DFT results

Formula & Symmetry & Method & Result \\
\hline
NiMgGeO4 & Imma & HSE06 hybrid DFT & largest atom-resolved magnetic moment 1.69 Bohr magnetons; saturation magnetization 0.00 T; energy change from FM to the most stable non-FM ordering -93 meV per magnetic atom \\
CrInMnCs2AsF6 & P21 & r2SCANh & largest atom-resolved magnetic moment 4.20 Bohr magnetons; saturation magnetization 0.00 T \\
VGaO3 & P63/mmc & HSE06 hybrid DFT & largest atom-resolved magnetic moment 1.62 Bohr magnetons; saturation magnetization 0.45 T; energy change from FM to the most stable non-FM ordering 0.0 meV per magnetic atom \\
Fe4C & I4/mmm & r2SCAN meta-GGA & largest atom-resolved magnetic moment 2.66 Bohr magnetons; saturation magnetization 2.29 T; magnitude of the spin polarisation of the Fermi-level density of states 21 %; energy change from FM to the most stable non-FM ordering 169 meV per magnetic atom \\